{"compound": "the reaction Al(CH3)* + H* → Al* + CH4* on Mo(321)", "method": "optB88-vdW//rev-vdW-DF2", "remark": "this method puts whole depositions too far uphill", "reaction energy (each species adsorbed separately) [eV]": 0.40}
{"compound": "gas-phase dissociative ionization e⁻ + NMe2Pr → nPr⁺ (rearranged) + NMe2 + 2 e⁻", "system": "parent molecule: N,N-dimethylpropylamine", "method": "ωB97M-V//ωB97X-D3(BJ)", "thermochemical threshold energy at 0 K [eV]": 10.36}
{"compound": "e + C2F5Br → Br + C2F5+ + 2e (dissociative ionization, gas phase)", "system": "parent molecule: bromopentafluoroethane", "method": "B2GP-PLYP-D3(BJ)//ωB97X-D3(BJ)", "remark": "this method's mean absolute error is over its lab check's limit", "thermochemical threshold energy at 0 K [eV]": 12.09}
{"compound": "bare MgO(100)", "system": "C atom (bonded to 3 H and Si; one of 3 alike) of intact adsorbed SiMe3(NMe2), coverage 0.71 per nm²", "method": "HSE06 ΔSCF on r2SCAN+rVV10 geometries", "remark": "its lab check passed, but had no case like this", "core-level C 1s binding energy (from the vacuum level of the adsorbate-free surface, calibrated to one measured line) [eV]": 289.24}